Calculated properties

At the PBE+D3(BJ) level, Mo₂NbS₈Ti [#156] shows a density of states within about 0.4 eV of the Fermi level of 0.303 states/eV per atom.
At the r2SCAN level, PtPdGe2 [Pmn21] shows a density of states within about 0.4 eV of the Fermi level of 0.267 states/eV per atom.